DFT results

DFT-PBEsol predicts that a rutile TiO2 supercell (16 formula units) containing 1 interstitial H plus 1 Er substituting for Ti (space group P1, fully optimized lattice, most stable atomic arrangement found) (remark: not checked against measurements; the rutile cell can't hold a distortion that may lower it) has a wavenumber of the lowest-lying optic mode at the Brillouin-zone centre (49-atom cell, no LO–TO splitting) of 39 cm^-1 and a Gamma-point frequency of the top optical branch (49-atom cell, nonanalytic term omitted) of 3251 cm^-1.

DFT-PBEsol predicts that Sn-substituted perovskite SrZrO3 (6 Sn on Zr sites per 8 formula units) (one special quasirandom structure, stress-free, space group P21/m) (remark: not checked against measurements) has a wavenumber of the lowest-lying optic mode at the Brillouin-zone centre (40-atom cell, no LO–TO splitting) of 69 cm^-1 and a Gamma-point frequency of the top optical branch (40-atom cell, nonanalytic term omitted) of 770 cm^-1.

DFT-PBEsol predicts that Si-substituted perovskite SrZrO3 (1 Si on Zr sites per 8 formula units) (SG R-3, σij = 0) (remark: not checked against measurements) has a wavenumber of the lowest-lying optic mode at the Brillouin-zone centre (40-atom cell, no LO–TO splitting) of 53 cm^-1 and a Gamma-point frequency of the top optical branch (40-atom cell, nonanalytic term omitted) of 809 cm^-1.

DFT-PBEsol predicts that a (001) superlattice of anatase TiO2 and HfO2 (5 and 1 cation planes in turn, stress-free, space group C2) (remark: not checked against measurements; its symmetry isn't settled; a negative frequency is imaginary) has a wavenumber of the lowest-lying optic mode at the Brillouin-zone centre (36-atom cell, no LO–TO splitting) of -7 cm^-1 and a Gamma-point frequency of the top optical branch (36-atom cell, nonanalytic term omitted) of 884 cm^-1.

DFT-PBEsol gives a periodic (110) heterostructure of alternating B1-phase MgO and ZnO layers (2 and 2 cation planes in turn, stress-free, space group Pmmn) (remark: not checked against measurements) a wavenumber of the lowest-lying optic mode at the Brillouin-zone centre (16-atom cell, no LO–TO splitting) of 127 cm^-1 and a Gamma-point frequency of the top optical branch (16-atom cell, nonanalytic term omitted) of 534 cm^-1.